DFT results

We ran r²SCAN on In1 O1 Y3 in #139 and found that its mean Bader basin volume (Y) is 19.5 Å³, its mean Bader basin volume (In) is 43.8 Å³ and its mean Bader basin volume (O) is 13.7 Å³.
We ran r²SCAN on Au1 La1 Rh1 in #51 and found that its mean Bader basin volume (La) is 21.7 Å³, its mean Bader basin volume (Rh) is 21.6 Å³ and its mean Bader basin volume (Au) is 27.3 Å³.
When Ag2 Ho1 Te4 Y1 in #35 is calculated with r2SCAN+rVV10, the electron density of states mass is 0.76 m_e, the effective density of conduction states at 300 K is 1.7e+19 per cm³, the distance to the next conduction band is 0.05 eV, the hole mass is 0.44 m_e, the hole density of states mass is 0.43 m_e and the effective density of valence states at 300 K is 7e+18 per cm³.
We ran r2SCAN+U on Ni3 O6 Pt1 in #146 and found that its magnetisation is 0.47 T and its spin polarisation at Fermi level is 100 %.